First-principles data

## HgGd (Pm3̄m), (1 1 0)-oriented surface, 7.8 Å film
PBEsol results
net magnetic moment: 3.68 μB/atom

## MnCs₂F₂Cl₄ (I4/mmm)
HISS results
net magnetic moment: 0.33 μB/atom

## Al₅Ni₂Co₂Ir (P4mm), (1 1 0)-oriented surface, 6.1 Å film
r2SCAN+rVV10 results
net magnetic moment: 0.15 μB/atom

## Cu₂Ni₃Co (P3m1), (112̄0)-oriented surface, 3.7 Å film
HISS results
net magnetic moment: 0.81 μB/atom

## Pd₃Fe₈Mn (Pmmm)
HSEsol results
net magnetic moment: 2.48 μB/atom

## CrP4 (C2/c), (001) surface, 7.9 Å film
HSE06 results
remark: doubtful
net magnetic moment: 0.19 μB/atom

## MnPd4Cu3Ni (Fmm2)
HSE06 results
net magnetic moment: 0.63 μB/atom

## ZnMn₂C (P6₃/mmc), (101̄0)-oriented surface, 12.2 Å film
HSE06 results
net magnetic moment: 1.53 μB/atom